At the HSE06 level, Bi on In's site in bixbyite In2O3 (Ia-3) (charge +1, spin 1/2, on the In site with 6 O at a mean 2.19 Å, about C2 symmetry, nucleus: Bi with 6 O at 2.17 to 2.25 Å, part of the defect and with the most spin) shows an atomic spin population (Voronoi partitioning) of 0.190 electrons, a s contribution to the site's PAW-sphere spin magnetisation of 0.230 electrons, a p contribution to the site's PAW-sphere spin magnetisation of -0.042 electrons and a d-orbital spin population in the atom's PAW sphere of -0.002 electrons.
According to r²SCAN+rVV10, the band of the N-H stretch of hydrogen-bonded NH2 bonded to Hf and Si (the higher in wavenumber of 2 such; one mode per cell) at the reacting site before the step N-HfCl2(NH2)* + NH3 → N-HfCl(NH2)2* + HCl (earlier: HfCl4 binds at N-H and loses Cl as HCl, then NH3 replaces the grafted group's Cl with NH2, releasing HCl) on β-phase Si3N4 (0001) surface with areal densities of 6.0 NH2/nm² and 6.0 NH/nm² (A_cell = 1.5 nm²) (remark: such values missed their lab check in r2SCAN+rVV10; rough for a hydrogen-bonded group) has a 0→1 transition wavenumber (Morse oscillator estimate) of 3194 cm^-1.
At the RPBE on rescaled r²SCAN geometries level, the F-S pair, with F off-centre on a vacant Ru site and S on the Ru site, in Ru (P6$_{3}$/mmc, no. 194) (96-site supercell, 4.09 Å apart, on lattice sites 4.27 Å apart, sharing no host neighbours, F beside 3 Ru) (remark: the same calculation in r2SCAN missed its lab check on indium's pairs in Cu and Ag; may include binding to the vacancy beside F; the interaction reaches far, so further shells and periodic images may matter) shows an E_bind (> 0 attractive, < 0 repulsive) of 0.066 eV.
At the RPBE on r²SCAN geometries level, the recoil ejection of Cl from the surface of Cl-Ge(100)(2×1) with one Ge-Cl bond on each dimer atom (recoil of the topmost Cl atom (1 Cl-Ge bond to the surface) at 25° to the outward normal, random open azimuth, 1.28 nm² supercell at 0 K) (remark: the same calculation in r2SCAN missed its lab check on differences between elements' cohesive energies) shows an unrelaxed binding energy of Cl (cost of removal as a neutral atom, all atoms fixed) of 3.24 eV.
According to optB86b-vdW on r²SCAN geometries, rhenium on the vanadium site in hexagonal AlV2C (No. 194) (remark: not checked against measurements) has a defect formation energy of dissolved Re, chemical potentials fixed by bulk Re and bulk V of 0.94 eV.
At the r2SCAN level, Si on Ga's site with added H near the interface of Al2O3 on GaN(0001) (3.5 Å from the Al2O3/Ga-face GaN(0001) interface (interface 1), on the GaN side) (remark: one site in one model; not checked against measurements) shows an energy gained by moving H from an interstitial site 5.1 Å into GaN to the bound site, E_F at the conduction-band edge of GaN of 0.67 eV.
At the LAK on r²SCAN geometries level, 4H-SiC (P63mc) at a substitutional Pb doping level of 7.6×10²⁰/cm³ (1.56% of Si lattice sites) (ordered array of neutral impurities on hexagonal (h) sites, 4 nearest-neighbor C, pure host's r2SCAN lattice, local symmetry 3m, spin-orbit coupling neglected) (remark: not checked against measurements; another form is close in energy, and other methods may prefer it) shows a conduction band velocity renormalization v/v_undoped at the nominal Fermi level for one electron per dopant (corrected for Brillouin-zone folding) of 1.01, a spectral weight of the unfolded conduction band at the level corresponding to one electron per dopant of 96 %, a Pb character of the conduction band at the Fermi level corresponding to one electron per dopant of 1.0 % and a conduction-band character from the original atom on the dopant site before substitution, at the one-electron-per-dopant Fermi level of 1.2 %.
At the transition-state theory with Eckart tunneling on r²SCAN-D4//ωB97X-D3(BJ) level, the gas-phase protolysis Ga(CH3)(OH)2 + H2O → Ga(OH)3 + CH4 (remark: the same calculation in ωB97M-V missed its lab check on rates) shows a log10 k_HPL at 100 °C (k in cm³/molecule/s) of -20.7, a log10 k_HPL at 200 °C (k in cm³/molecule/s) of -19.2, a log10 k_HPL at 300 °C (k in cm³/molecule/s) of -18.2 and a log10 k_HPL at 400 °C (k in cm³/molecule/s) of -17.4.
According to ωB97M-V//ωB97X-D3(BJ), the gas-phase dissociative electron attachment e⁻ + BMe2(hfac) → BMe2⁻ + hfac (hfac: hexafluoroacetylacetonato) (remark: not checked against measurements) has a thermochemical threshold at 0 K of 5.62 eV.
According to HISS, an N vacancy near the interface of pseudomorphic Al0.5Ga0.5N on GaN(0001) (1.6 Å into the GaN from interface 1, the Ga face, (0001), of GaN against Al0.5Ga0.5N, at a site bonded to 4 Ga) (remark: one site in one model; a metastable level in HSE06; the same calculation in HSE06 missed its lab check) has an E_t − E_v (+3/+2), GaN of 0.91 eV and an E_t − E_v (+2/+1), GaN of 0.85 eV.
At the HSE06 level, In on P's site near the interface of Al2O3 on In-terminated InP(001) (4.7 Å into the InP from interface 2, the lower cation-terminated (001) face of InP against Al2O3, at a site bonded to 4 In) (remark: one site in one model; includes a wider rearrangement of the stack; not converged with the cell's size; this method missed its lab check) shows a (+3/+2) charge transition level above the VBM of amorphous Al2O3 of 1.67 eV and a (+3/+2) charge transition level below the CBM of amorphous Al2O3 of 3.77 eV.
At the PBEsol on HSE06 geometries level, the complex formed by zinc on the gallium site and zinc on the gallium site in β-Ga2O3 (charge -1, spin 1/2, on the Ga site with 4 O at a mean 1.84 Å and the Ga site with 4 O at a mean 1.84 Å, about Cs symmetry, nucleus: O with 3 Ga at 1.85 to 1.99 Å, 2.55 Å from the atom with the most spin) shows an isotropic hyperfine parameter a for ¹⁷O of -18.8 MHz, a ¹⁷O anisotropic HFCC A_aniso (A∥ = A_iso + 2A_aniso) of -22.9 MHz, an e²qQ/h for ¹⁷O of 3.47 MHz and an atomic spin population (Voronoi partitioning) of 0.142 electrons.
At the r2SCAN level, interfacial Ni at coincident Mo(110)/TiN(001) (A = 0.84 nm² per solute, coincidence lattice of 12:10 surface meshes, azimuthal rotation 26.2°, TiN strained by -1.9% and -4.1%) (remark: not checked against measurements; an idealized interface, with no sites tried inside the TiN) shows an energy change on moving the solute from a substitutional site in bulk Mo to the most stable segregation site of -1.75 eV.
According to DD-PBE0 on HSE06 geometries, Sn on Ga's site next to a vacancy of As in zinc-blende GaAs (F-43m) (charge +1, spin 1/2, about Cs symmetry, nucleus: Ga with 4 As at 2.45 to 2.46 Å, 4.13 Å from the atom with the most spin, mean of 2 alike) (remark: this charge is never the stable one; the isotropic part lacks core polarization) has a Fermi contact term for ⁶⁹Ga of 122 MHz and an anisotropic part (A∥ − a_iso)/2 of the ⁶⁹Ga hyperfine interaction of 5.57 MHz.
At the PBEsol level, the band of the C-C stretch of CH3 bonded to C (the lower in wavenumber of 2 such; one mode per cell) at the reacting site after the step O-HfCl3* + iPrOH → O-HfCl2(OiPr)* + HCl (earlier: HfCl4 binds at O-H and loses Cl as HCl) on hydroxylated α-cristobalite SiO2(101) (single silanols, 4.9 OH/nm²) (A_cell = 1.6 nm²) (remark: another conformer than in r2SCAN+rVV10; the product may have lower forms) shows a ⟨d⟩ of the stretching bonds of 1.517 Å.
According to collision-limit rate theory on r²SCAN-D4//ωB97X-D3(BJ), the gas-phase protolysis ScHBr2 + H2 → ScH2Br + HBr (remark: the same calculation in ωB97M-V missed its lab check on rates; no saddle was found, and the real rate may be far lower) has an upper bound on log10(k_∞/cm³ molecule⁻¹ s⁻¹) at 100 °C of -40.1, an upper bound on log10(k_∞/cm³ molecule⁻¹ s⁻¹) at 200 °C of -33.3, an upper bound on log10(k_∞/cm³ molecule⁻¹ s⁻¹) at 300 °C of -28.8 and an upper bound on log10(k_∞/cm³ molecule⁻¹ s⁻¹) at 400 °C of -25.7.